At the rev-vdW-DF2 level, H loss from adsorbed (CH3)3CNH2 to give (CH3)3CNH* and H* on Mo(110) after preadsorption of 2.3 C5H5 per nm² (A = 1.75 nm²) (remark: this method missed its lab check on clean surfaces' barriers; any barrier to entering the layer is left out) shows an energy of the transition state relative to the gas-phase reactant of -0.33 eV.